At the PBEsol level, HgMn3SeTe3 in No. 156 (remark: not the ground state) shows an energy of formation of 0.02 eV/atom.
At the HSE06 level, ScInAl2N4 in No. 10 shows an energy of formation of -1.04 eV/atom.
According to HSE06, Na2Ga2OSe3 in C2 has an energy of formation of -1.19 eV/atom.
According to HSE06, AuCu5In2 in No. 139 (remark: doubtful: it includes the strain energy of another functional's geometry) has an energy of formation of -0.06 eV/atom.
At the HSE06 level, Fe8Ga2AlZn in No. 2 shows an energy of formation of -0.11 eV/atom.
At the SCAN+rVV10 level, Be2Zn4Se4STe in No. 1 (remark: doubtful: it includes the strain energy of another functional's geometry) shows an energy of formation of -0.74 eV/atom.
According to r2SCAN, Mg2Cd2Zn2Se3S3 in No. 1 has an energy of formation of -1.08 eV/atom.
At the HSE06 level, NiSbAs in No. 31 shows an energy of formation of -0.28 eV/atom.
At the r²SCAN+SOC level, LuCuSn in P63mc shows an energy of formation of -0.61 eV/atom.
At the GAM level, In5P2AsSb2 in No. 119 shows an energy of formation of -0.03 eV/atom.
At the rev-vdW-DF2 level, Hf4W in I4/m (remark: doubtful: it includes the strain energy of another functional's geometry) shows an energy of formation of 0.06 eV/atom.
At the BEEF-vdW level, Au3BiSe4 in No. 121 shows an energy of formation of 0.03 eV/atom.
According to HSE06, Ta2TiN3 in No. 8 has an energy of formation of -1.34 eV/atom.
At the PBEsol level, NaTiPoTe in No. 166 shows an energy of formation of -0.64 eV/atom.
According to HSE06, Nb4Co in Fmmm has an energy of formation of 0.15 eV/atom.
According to PET-MAD-S 1.6 (machine-learned potential), LiZrIrSi in No. 216 has an energy of formation of -0.76 eV/atom.